{"compound": "HfZr₂SiO₈", "space_group": "I4̄", "system": "at 20 GPa", "method": "HSE06@PBE", "calculated minimum vertical band gap [eV]": 6.492}
{"compound": "C", "space_group": "Fd-3m", "method": "B3PW91", "calculated minimum vertical band gap [eV]": 7.459, "expt.": "smallest direct gap 7.12 eV (diamond, single crystal, 133 K, reflectance)"}